Simulation summary

* amorphous ZrF4 model, reaction Zr* + F* + Al(CH3)3(g) → Zr(CH3)* + AlF(CH3)2(g) at a top Zr atom (originally bonded to 6 F), surface area of 1.39 nm² per cell: r²SCAN+rVV10 (remark: not checked against measurements; one site of one small amorphous model) reaction energy of the ligand's uptake 0.39 eV
* cyclo[CCH(O)CH2CH2CCHCH2CH2]_ad + O_ad → cyclo[CCH(O)CH2CH2CCHCH2CH]_ad + OH_ad on the (211) surface of Rh: rev-vdW-DF2 C-H distance in the transition state (breaking bond) 1.43 Å, H-O distance in the transition state (forming bond) 1.34 Å, magnitude of the transition state's imaginary frequency (rigid slab) 1581 cm-1, net Bader charge on the adsorbate in the transition state -1.30 e, zero-point correction to the forward barrier -0.10 eV